r2SCAN+rVV10 gives C13H13Cl2CuN3OS (space group P-1) an electron effective mass of 50.00 m_e.
r²SCAN predicts that La5FePb3 (space group P63/mcm) has a volume of 32 Å³/atom.